Simulation summary

Formula; Case; Functional; Remark; Mg 2p core-level shift relative to the perfect crystal [eV]
B1 MgO; N(O)–H(i) center, charge 0, atom: Mg with 1 H at 1.86 Å, 5 O at 2.02 to 2.16 Å and 1 N at 2.21 Å, 1.9 Å from the defect; HSE06 ΔSCF on r²SCAN geometries; "such values missed their lab check, which had only other elements; the frozen core may make Mg's shifts 10 to 20% too large"; -0.01